Calculated properties

Formula; Space group; System; Functional; Remark; Result
hexagonal BN; -; N vacancy defect next to the H interstitial (Vac_N–H_i), at the measured lattice, charge 0, atom: B with 2 N at 1.44 to 1.51 Å, 1.3 Å from the defect; DFT-r2SCAN; the vacancy's electrons may be shared out unevenly; "ground-state Bader charge of B 1.49 e; Δq_Bader(B) relative to the pristine bulk -0.73 e"
Mo; Im-3m; cleavage through a sheet of interstitial B in the (100) plane, 2.52 B per nm² or 1 per 4 primitive cells of the plane, neutral cell, cut between atomic planes 1.58 Å apart, with B in the crystal before cleaving; DFT-r2SCAN; r2SCAN probably overstates the clean faces' magnetism; "net Bader charge of boron -1.06 e; shortest B-Mo interatomic distance 1.998 Å; out-of-plane expansion at the sheet 0.26 Å"